AuLaPd2 [R3m], using the LaAuCu2 cell parameters by BLYP -> density of states within about 0.2 eV of the Fermi level 0.576 states/eV per atom, mean Fermi velocity 3.774 10⁵ m/s
AlAuTa [I4mm] by GGA-PBEsol -> density of states within about 0.2 eV of the Fermi level 0.541 states/eV per atom, mean Fermi velocity 4.052 10⁵ m/s, shear modulus (Hill average) 62.85 GPa, Young's modulus (Hill average) 168.5 GPa, elastic constant C11 267.4 GPa, elastic constant C12 125.8 GPa
PdNi2AgSn2 [Cmmm], +2.4% biaxial strain in the (100) plane, other dimensions held by r²SCAN -> density of states within about 0.2 eV of the Fermi level 0.516 states/eV per atom, energy relative to the unstrained cell 15.64 meV/atom, mean in-plane stress, positive in tension 5.493 GPa
HfRu3B [Pm-3m] by GGA-PBEsol -> density of states within about 0.2 eV of the Fermi level 0.572 states/eV per atom, shear modulus (Hill average) 156.6 GPa, Young's modulus (Hill average) 392.1 GPa, elastic constant C11 520.6 GPa, elastic constant C12 134.9 GPa, elastic constant C44 136.2 GPa
W3Mo5 [C2], on the lattice of Ta3Mo5 by HSE -> density of states within about 0.2 eV of the Fermi level 0.436 states/eV per atom
Ta2W2Mo [I4mm], +1% uniaxial strain along [100] by GGA-PBEsol -> density of states within about 0.2 eV of the Fermi level 0.496 states/eV per atom, energy relative to the unstrained cell 1.724 meV/atom, uniaxial stress, positive in tension 3.400 GPa
Au2PdSn4 [R-3m], under uniaxial strain of +3% in the [0001] direction by GGA-PBEsol -> density of states within about 0.2 eV of the Fermi level 0.412 states/eV per atom, energy relative to the unstrained cell 3.805 meV/atom, uniaxial stress, positive in tension 1.830 GPa
Co3Ni [Pm-3m], at a pressure of 3 GPa by HSE -> density of states within about 0.2 eV of the Fermi level 0.407 states/eV per atom, spin polarisation near the Fermi level -37.54 %, largest spin moment on one atom 2.063 μB
D019 Ir3W by optB88-vdW (remark: doubtful) -> density of states within about 0.2 eV of the Fermi level 0.562 states/eV per atom
rhombohedral antimony [R-3m] by LDA -> density of states within about 0.2 eV of the Fermi level 0.066 states/eV per atom
Ni2SnZr2 [Cmmm] by HISS -> density of states within about 0.2 eV of the Fermi level 0.416 states/eV per atom
Ni2Sc3Zn [P4/mmm], using the Sc3Pd2Zn cell parameters by TM -> density of states within about 0.2 eV of the Fermi level 0.698 states/eV per atom